DFT results

KAlTi<sub>2</sub>O<sub>6</sub> (space group C2/c, monoclinic) / HSE06 hybrid DFT / shortest nearest-neighbor distance 1.748 Å
In4AlP4Sb (space group Cm) / r2SCAN meta-GGA / shortest nearest-neighbor distance 2.361 Å
In<sub>2</sub>ZrCl<sub>6</sub> (space group C2/m, monoclinic) / DFT (PBEsol) / shortest nearest-neighbor distance 2.457 Å
monoclinic Lu2O3 (space group C2/m) / HSE06 hybrid DFT / shortest nearest-neighbor distance 2.147 Å
YS2 (space group P21/c) / DFT (PBEsol) / shortest nearest-neighbor distance 2.177 Å
BaTa<sub>2</sub>O<sub>6</sub> (space group C2/m, monoclinic) / HSE06 hybrid DFT / shortest nearest-neighbor distance 1.814 Å
Li<sub>2</sub>HgHF<sub>6</sub> (space group C2/m, monoclinic) / r2SCAN meta-GGA / shortest nearest-neighbor distance 1.133 Å
(110)-oriented half-Heusler ThRhSb surface, 4.7 Å film / r2SCAN meta-GGA (remark: doubtful) / shortest nearest-neighbor distance 2.498 Å
La<sub>2</sub>PdNiCu (space group P2<sub>1</sub>/m, monoclinic) / r2SCAN meta-GGA / shortest nearest-neighbor distance 2.524 Å
Sc<sub>5</sub>S<sub>2</sub> (space group C2/c, monoclinic) / r2SCAN meta-GGA / shortest nearest-neighbor distance 2.574 Å
Ca<sub>4</sub>IrCu (space group C2/c, monoclinic) / r2SCAN meta-GGA / shortest nearest-neighbor distance 2.880 Å
Sr<sub>2</sub>Pd<sub>2</sub>Zn<sub>3</sub> (space group C2/m, monoclinic) / r2SCAN meta-GGA / shortest nearest-neighbor distance 2.576 Å
Hf<sub>2</sub>Nb<sub>3</sub>TiC<sub>6</sub> (space group C2/m, monoclinic) / r2SCAN meta-GGA / shortest nearest-neighbor distance 2.196 Å
PdAu<sub>4</sub>In (space group C2/m, monoclinic) / r2SCAN meta-GGA / shortest nearest-neighbor distance 2.834 Å
Li2UBr6 (space group #12) / DFT (PBEsol) / shortest nearest-neighbor distance 2.671 Å
Ba<sub>6</sub>PtS<sub>5</sub> (space group C2/m, monoclinic) / HSE06 hybrid DFT / shortest nearest-neighbor distance 3.192 Å
MoNiB<sub>2</sub> (space group P2<sub>1</sub>/m, monoclinic) / r2SCAN meta-GGA / shortest nearest-neighbor distance 1.731 Å
In<sub>3</sub>BiTe (space group P2<sub>1</sub>/m, monoclinic) / DFT (PBEsol) / shortest nearest-neighbor distance 3.004 Å
Zr<sub>2</sub>N<sub>2</sub>O (space group C2/m, monoclinic) / HSE06 hybrid DFT / shortest nearest-neighbor distance 2.062 Å
Co<sub>2</sub>SnGe (space group P2<sub>1</sub>/c, monoclinic) / r2SCAN meta-GGA / shortest nearest-neighbor distance 2.321 Å
V2Rh3 (space group Immm), (010) surface, 7.1 Å film / DFT (PBEsol) (remark: doubtful: the cells may differ in a second way, such as a distortion that only some of them made, so their differences needn't come from the stated change) / shortest nearest-neighbor distance 2.355 Å
La3PdZn (space group C2/m) / r2SCAN meta-GGA / shortest nearest-neighbor distance 2.461 Å
Mg<sub>2</sub>V<sub>3</sub>O<sub>8</sub> (space group C2/m, monoclinic) / r2SCAN meta-GGA / shortest nearest-neighbor distance 1.822 Å
Rb<sub>2</sub>Cd<sub>2</sub>SSe<sub>2</sub> (space group C2/m, monoclinic) / HSE06 hybrid DFT / shortest nearest-neighbor distance 2.485 Å